Simulation summary

When CrN (P6$_3$/mmc) is calculated with r2SCAN and PBEsol+U, the wavenumber of the most intense infrared band is 376 1/cm, the intensity of the strongest infrared line is 1663 km/mol, the sum of infrared (IR) band intensities is 2669 km/mol and the highest infrared-active longitudinal optical mode frequency is 653 1/cm. When Li$_2$MgBr$_4$ (Cmmm) is calculated with r²SCAN, the wavenumber of the most intense infrared band is 163 1/cm, the intensity of the strongest infrared line is 486 km/mol, the sum of infrared (IR) band intensities is 1985 km/mol and the highest infrared-active longitudinal optical mode frequency is 343 1/cm. When KNd(SO$_4$)$_2$ (P-1) is calculated with r²SCAN, the wavenumber of the most intense infrared band is 1151 1/cm, the intensity of the strongest infrared line is 1762 km/mol, the sum of infrared (IR) band intensities is 7496 km/mol and the highest infrared-active longitudinal optical mode frequency is 1260 1/cm. When LiIn(CN$_2$)$_2$ (Pbcn) is calculated with r²SCAN, the wavenumber of the most intense infrared band is 2109 1/cm, the intensity of the strongest infrared line is 6170 km/mol, the sum of infrared (IR) band intensities is 9311 km/mol and the highest infrared-active longitudinal optical mode frequency is 2258 1/cm. We ran r²SCAN on K$_2$TeO$_3$ (P-3) and found that its wavenumber of the most intense infrared band is 715 1/cm, its intensity of the strongest infrared line is 977 km/mol, its sum of infrared (IR) band intensities is 1765 km/mol and its highest infrared-active longitudinal optical mode frequency is 772 1/cm. When Rb3AlO3 (C2/m) is calculated with r²SCAN, the wavenumber of the most intense infrared band is 727 1/cm, the intensity of the strongest infrared line is 589 km/mol, the sum of infrared (IR) band intensities is 2685 km/mol and the highest infrared-active longitudinal optical mode frequency is 784 1/cm. We ran r2SCAN and PBEsol+U on Cu$_2$InO$_4$ (I4$_1$/a) and found that its wavenumber of the most intense infrared band is 497 1/cm, its intensity of the strongest infrared line is 1041 km/mol, its sum of infrared (IR) band intensities is 2988 km/mol and its highest infrared-active longitudinal optical mode frequency is 639 1/cm. We ran r2SCAN+U and HSE06 on MgNiPdF$_6$ (P4$_2$nm) and found that its wavenumber of the most intense infrared band is 435 1/cm, its intensity of the strongest infrared line is 916 km/mol, its sum of infrared (IR) band intensities is 2217 km/mol and its highest infrared-active longitudinal optical mode frequency is 555 1/cm. We ran r²SCAN on Mg$_3$Al$_{14}$O$_{24}$ (Cm) and found that its wavenumber of the most intense infrared band is 443 1/cm, its intensity of the strongest infrared line is 2427 km/mol, its sum of infrared (IR) band intensities is 30215 km/mol and its highest infrared-active longitudinal optical mode frequency is 920 1/cm. When Ba$_3$SrRu$_2$O$_9$ (C2/c) is calculated with r2SCAN and HSE06, the wavenumber of the most intense infrared band is 639 1/cm, the intensity of the strongest infrared line is 2212 km/mol, the sum of infrared (IR) band intensities is 12752 km/mol and the highest infrared-active longitudinal optical mode frequency is 765 1/cm. When CrBr$_2$ (C2/m) is calculated with r2SCAN+U+rVV10 and HSE06, the wavenumber of the most intense infrared band is 240 1/cm, the intensity of the strongest infrared line is 146 km/mol, the sum of infrared (IR) band intensities is 268 km/mol and the highest infrared-active longitudinal optical mode frequency is 292 1/cm. When MgCdTe2 (P3m1) is calculated with r2SCAN+rVV10 and r2SCAN, the wavenumber of the most intense infrared band is 221 1/cm, the intensity of the strongest infrared line is 572 km/mol, the sum of infrared (IR) band intensities is 1277 km/mol and the highest infrared-active longitudinal optical mode frequency is 260 1/cm.